{"formula": "hydroxylated α-Al2O3(0001) termination with 15.3 μ-OH/nm²", "case": "C atom (in C5H5Ru; bonded to H, 2 C and Ru; one of 5 alike) of the adsorbed product of the step O-H* + RuCp2 → O-Ru(C5H5)* + CpH, areal coverage of 0.73 per square nanometer", "xc": "PBEsol ΔSCF on r2SCAN+rVV10 geometries", "remark": "not checked against measurements; the product may have lower forms", "core-level C 1s binding-energy shift (relative to C bonded to H, 2 C and Ru in gaseous RuCp2) [eV]": -1.11}
{"formula": "Ir(111), with a quarter layer of O in fcc hollows (2×2)", "case": "C atom (bonded to H and 2 C, and to Ir of the surface; one of 4 alike) of intact adsorbed aniline, coverage 0.98 per nm²", "xc": "RPBE ΔSCF on r2SCAN+rVV10 geometries", "remark": "not checked against measurements; a bond of the surface opens", "core-level C 1s binding-energy shift (relative to C bonded to H and 2 C in gaseous aniline, a mean over 4 such atoms, after adding the adsorbate-free surface's work function) [eV]": 0.07}
{"formula": "monoclinic HfO2(-111) hydroxylated to 2.3 bridged and 2.3 terminal OH groups/nm²", "case": "C atom (bonded to 2 C and 2 Co) of intact adsorbed dicobalt hexacarbonyl tert-butylacetylene, areal coverage of 0.76 per square nanometer", "xc": "r2SCAN ΔSCF on r2SCAN+rVV10 geometries", "remark": "not checked against measurements; less sure, as electrons probably drifted into a level that the hole pulls down", "core-level C 1s binding-energy shift (relative to C bonded to 2 C and 2 Co in gaseous CCTBA) [eV]": -0.16, "final-state (screening) part of the C 1s shift (relative to C bonded to 2 C and 2 Co in gaseous CCTBA) [eV]": -0.87}
{"formula": "clean MgO(100)", "case": "C atom (bonded to 2 C and F, and to Mg of the surface) of intact adsorbed hexafluorobutadiene, areal coverage of 0.71 per square nanometer", "xc": "HSE06 ΔSCF on r2SCAN+rVV10 geometries", "remark": "not checked against measurements; at best metastable, as a reacted form is lower", "carbon 1s core-level binding-energy shift relative to carbon bonded to 2 carbon and F in gaseous C4F6 [eV]": -3.97}
{"formula": "clean GaN(10-10)", "case": "C atom (bonded to H and 2 C, and to Ga of the surface) of intact adsorbed hexafluoroacetylacetone (enol), areal coverage of 1.01 per square nanometer", "xc": "r2SCAN ΔSCF on r2SCAN+rVV10 geometries", "remark": "not checked against measurements; at best metastable, as a reacted form is lower", "chemical shift ΔEb of the C 1s binding energy relative to the C site bonded to H and 2 C in gas-phase hfacH [eV]": -2.16, "initial-state part of the C 1s shift (relative to C bonded to H and 2 C in gaseous Hhfac) [eV]": -0.33, "final-state (screening) part of the C 1s shift (relative to C bonded to H and 2 C in gaseous Hhfac) [eV]": -1.83}
{"formula": "adsorbate-free Cu(111)", "case": "C atom (in C6H14N; bonded to 3 H and C; one of 4 alike) of the adsorbed product of the step SiH3(NiPr2) → SiH3* + NiPr2*, areal coverage of 1.14 per square nanometer", "xc": "r2SCAN ΔSCF on r2SCAN+rVV10 geometries", "remark": "not checked against measurements; the product may have lower forms", "EB(C 1s) + Φ(adsorbate-free surface) − EB(C 1s, C bonded to 3 H and C in SiH3(NiPr2) gas) [eV]": -1.18, "C 1s core-level shift in the initial-state approximation (referenced to C bonded to 3 H and C in gas-phase SiH3(NiPr2), with the pre-adsorption work function added) [eV]": 0.85, "screening contribution to the C 1s binding energy shift with respect to C bound to 3 H and C in gaseous SiH3(NiPr2) (adsorbate-free surface work function added) [eV]": -2.03}
{"formula": "clean Cu2O(111)", "case": "C atom (in C3H9Si; bonded to 3 H and Si; one of 2 alike) of reacted SiMe3Cl (split into C3H9Si (on Cu and O) and Cl (on Cu)), areal coverage of 0.81 per square nanometer", "xc": "PBEsol ΔSCF on r2SCAN+rVV10 geometries", "remark": "not checked against measurements; another termination may be more stable; the surface is metastable, as it has a lower form; includes a rearrangement of the slab; other products may be lower", "shift of the carbon 1s binding energy from that of carbon bonded to 3 H and one Si in trimethylsilyl chloride vapour [eV]": -1.01}
{"formula": "hydroxylated monoclinic ZrO2(001) surface (7.5 bridging OH/nm²)", "case": "C atom (in C4H10AlO; bonded to 3 H and C; one of 2 alike) of the adsorbed product of the step O-H* + AlMe2(OiPr) → O-AlMe(OiPr)* + CH4, areal coverage of 0.93 per square nanometer", "xc": "r2SCAN ΔSCF on r2SCAN+rVV10 geometries", "remark": "not checked against measurements; the product may have lower forms", "C 1s CLS (zero at C attached to 3 H and C in gas-phase Me2AlOiPr) [eV]": -0.90, "initial-state part of the C 1s shift (relative to C bonded to 3 H and C in gaseous AlMe2(OiPr)) [eV]": 0.13, "ΔBE_fs(C 1s) relative to C bonded to 3 H and C in gas-phase AlMe2(OiPr) [eV]": -1.03}
{"formula": "W(110) slab with a p(2×1) array of O adatoms in threefold-coordinated hollows (½ monolayer)", "case": "C atom (in C2H5S; bonded to 2 H, C and S) of reacted EtSH (split into C2H5S (on W) and H (on W)), areal coverage of 0.88 per square nanometer", "xc": "PBEsol ΔSCF on r2SCAN+rVV10 geometries", "remark": "not checked against measurements; other products may be lower", "core-level C 1s binding-energy shift (relative to C bonded to 2 H, C and S in gaseous EtSH, after adding the adsorbate-free surface's work function) [eV]": -1.68}
{"formula": "hydroxylated anatase TiO2(001) at a terminal OH coverage of 4.7 nm⁻²", "case": "C atom (bonded to O and 2 C; one of 2 alike) of intact adsorbed acetylacetone (enol), areal coverage of 0.78 per square nanometer", "xc": "HSE06 ΔSCF on r2SCAN+rVV10 geometries", "remark": "not checked against measurements; the real surface's full reconstruction is left out; less sure, as electrons probably drifted into a level that the hole pulls down", "C 1s BE shift vs. C bound to O and 2 C in Hacac vapor, r(C–O) 1.25 Å, r(C–C) 1.43–1.50 Å [eV]": 0.26}
{"formula": "pristine rutile SnO2(110)", "case": "C atom (in C5H7O2; bonded to 3 H and C; one of 2 alike) of reacted acetylacetone (enol) (split into C5H7O2 (on Sn) and H (on O)), areal coverage of 0.78 per square nanometer", "xc": "PBEsol ΔSCF on r2SCAN+rVV10 geometries", "remark": "not checked against measurements; other products may be lower", "C 1s chemical shift relative to C bonded to 3 H and C in gas-phase Hacac, mean of 2 such atoms [eV]": -0.36}
{"formula": "4H-SiC (11-20), clean", "case": "C atom (bonded to 3 H and N; one of 8 alike) of intact adsorbed Hf(NMe2)4, areal coverage of 0.93 per square nanometer", "xc": "PBEsol ΔSCF on r2SCAN+rVV10 geometries", "remark": "not checked against measurements; partly dissociated, with a bond stretched by over 18%", "core-level shift of C 1s, referenced to C bonded to 3 H and N in isolated Hf(NMe2)4, mean of 8 such atoms [eV]": 0.55}
{"formula": "bare, unpassivated (001) surface of the C54 polymorph of TiSi2", "case": "C atom (in C6H18N3Ti; bonded to 3 H and N; 2.9 Å above the adsorbate-free surface's top heavy atom) of reacted TiCp(NMe2)3 (split into C6H18N3Ti (on Si and Ti) and C5H5 (on Ti)), areal coverage of 0.64 per square nanometer", "xc": "RPBE ΔSCF on r2SCAN+rVV10 geometries", "remark": "not checked against measurements; the thin slab distorts; the surface is metastable, as it has a lower form; other products may be lower", "core-level C 1s binding-energy shift (relative to C bonded to 3 H and N in gaseous TiCp(NMe2)3, after adding the adsorbate-free surface's work function) [eV]": -0.99}
{"formula": "clean RuAl(110)", "case": "C atom (in C12H13Ru; bonded to H and 2 C, and to Ru of the surface; one of 2 alike) of reacted (benzene)(1,3-cyclohexadiene)ruthenium (split into C12H13Ru (on Al and Ru) and H (on Ru)), areal coverage of 1.00 per square nanometer", "xc": "PBEsol ΔSCF on r2SCAN+rVV10 geometries", "remark": "not checked against measurements; other products may be lower", "core-level C 1s binding-energy shift (relative to C bonded to H, 2 C and Ru in gaseous Ru(C6H6)(chd), a mean over 6 such atoms, after adding the adsorbate-free surface's work function) [eV]": -1.26}
{"formula": "bare wurtzite ZnO(10-10) surface", "case": "C atom (in C6H18HfN3; bonded to 3 H and N; one of 6 alike) of the adsorbed product of the step Hf(NMe2)4 → Hf(NMe2)3* + NMe2*, areal coverage of 0.75 per square nanometer", "xc": "HSE06 ΔSCF on r2SCAN+rVV10 geometries", "remark": "not checked against measurements; the product may have lower forms", "core-level shift of C 1s, referenced to C bonded to 3 H and N in isolated Hf(NMe2)4, mean of 8 such atoms [eV]": -0.13}
{"formula": "clean silicon (111) surface with its 2×2 adatom–rest-atom reconstruction", "case": "C atom (bonded to 3 H and Si; C-Si 1.85 Å; one of 2 alike) of intact adsorbed SiMe3(NMe2), areal coverage of 0.65 per square nanometer", "xc": "r2SCAN ΔSCF on r2SCAN+rVV10 geometries", "remark": "not checked against measurements; the real surface's full reconstruction is left out", "C 1s BE shift referenced to C attached to 3 H and one Si in TMSDMA vapor [eV]": 0.10, "initial-state contribution to ΔEB(C 1s), referenced to the C site with one Si and 3 H neighbors in (CH3)3SiN(CH3)2(g) [eV]": 1.61, "final-state (relaxation) part of the C 1s binding-energy shift vs C bound to 3 H and one Si in gaseous (dimethylamino)trimethylsilane [eV]": -1.51}
{"formula": "clean TiN(100)", "case": "C atom (bonded to 3 H and N) of intact adsorbed MeNH2, areal coverage of 0.86 per square nanometer", "xc": "r2SCAN ΔSCF on r2SCAN+rVV10 geometries", "remark": "not checked against measurements", "core-level C 1s binding-energy shift (relative to C bonded to 3 H and N in gaseous MeNH2, after adding the adsorbate-free surface's work function) [eV]": -1.61, "initial-state part of the C 1s shift (relative to C bonded to 3 H and N in gaseous MeNH2, after adding the adsorbate-free surface's work function) [eV]": 0.89, "final-state (screening) part of the C 1s shift (relative to C bonded to 3 H and N in gaseous MeNH2, after adding the adsorbate-free surface's work function) [eV]": -2.50}
{"formula": "a-InGaZnO4 (6.9 OH/nm²)", "case": "C atom (in a molecule with no bond to the surface; bonded to O and Mo; one of 6 alike) of intact adsorbed Mo(CO)6, areal coverage of 0.86 per square nanometer", "xc": "HSE06 ΔSCF on r2SCAN+rVV10 geometries", "remark": "not checked against measurements; one small patch, and a learned potential made the glass; the surface is metastable, as it has a lower form", "C 1s XPS binding-energy shift w.r.t. C bonded to O and Mo in gas-phase hexacarbonylmolybdenum(0) [eV]": -1.14}
{"formula": "(101) surface of α-cristobalite SiO2 with a single-silanol density of 4.9 nm⁻²", "case": "C atom (in C5HCuF6O2; bonded to H and 2 C) of the adsorbed product of the step O-H* + Cu(hfac)2 → O-Cu(hfac)* + Hhfac, areal coverage of 0.61 per square nanometer", "xc": "PBEsol ΔSCF on r2SCAN+rVV10 geometries", "remark": "not checked against measurements; the product may have lower forms", "C 1s binding energy shift relative to C bonded to 4 H in gas-phase CH4 [eV]": 0.22}
{"formula": "bare Co(0001)", "case": "C atom (bonded to 2 H and 2 C) of intact adsorbed EtCOOH, coverage 1.19 per nm²", "xc": "PBEsol ΔSCF on r2SCAN+rVV10 geometries", "remark": "not checked against measurements; the hole is probably overscreened in this small cell; a charge-transfer final state, so the main line may lie higher", "core-level C 1s binding-energy shift (relative to C bonded to 2 H and 2 C in gaseous EtCOOH, after adding the adsorbate-free surface's work function) [eV]": -0.35}
{"formula": "bare Ni(111)", "case": "C atom (in C2H5; bonded to 3 H and C) of the adsorbed product of the step ZnEt2 → ZnEt* + Et*, coverage 1.20 per nm²", "xc": "RPBE ΔSCF on r2SCAN+rVV10 geometries", "remark": "not checked against measurements; the product may have lower forms", "C 1s core-level shift vs. C bonded to 3 H and C in gaseous DEZ (adsorbate-free surface work function added) [eV]": -1.08}
{"formula": "1 ML H(fcc)/Ru(0001)", "case": "C atom (bonded to 2 H, N and C; one of 2 alike) of intact adsorbed SiH3(NEt2), areal coverage of 0.99 per square nanometer", "xc": "PBEsol ΔSCF on r2SCAN+rVV10 geometries", "remark": "not checked against measurements", "core-level C 1s binding-energy shift (relative to C bonded to 2 H, N and C in gaseous SiH3(NEt2), after adding the adsorbate-free surface's work function) [eV]": -0.82}
{"formula": "Mo(110) slab with a p(2×1) array of O adatoms in threefold-coordinated hollows (½ monolayer)", "case": "C atom (in C3H8N; bonded to 3 H and N) of reacted Hf(NEtMe)4 (split into C9H24HfN3 (on Mo and O) and C3H8N (on Mo)), areal coverage of 0.55 per square nanometer", "xc": "RPBE ΔSCF on r2SCAN+rVV10 geometries", "remark": "not checked against measurements; other products may be lower", "core-level C 1s binding-energy shift (relative to C bonded to 3 H and N in gaseous Hf(NEtMe)4, a mean over 4 such atoms, after adding the adsorbate-free surface's work function) [eV]": -0.74}
{"formula": "adsorbate-free Ti(0001)", "case": "C atom (in C3H7O; bonded to 3 H and C; one of 2 alike) of reacted iPrOH (split into C3H7O (on Ti) and H (on Ti)), areal coverage of 0.84 per square nanometer", "xc": "PBEsol ΔSCF on r2SCAN+rVV10 geometries", "remark": "not checked against measurements; other products may be lower", "core-level C 1s binding-energy shift (relative to C bonded to 3 H and C in gaseous iPrOH, a mean over 2 such atoms, after adding the adsorbate-free surface's work function) [eV]": -1.19}